{"formula": "NiSc2La", "sg": "P4/mmm, No. 123", "xc": "HISS+SOC", "calculated band gap [eV]": 0.00}